{"compound": "monoclinic Rb2AuInI6", "space_group": "Cm, monoclinic", "method": "r2SCAN+rVV10", "volume [Å³ per atom]": 42.1}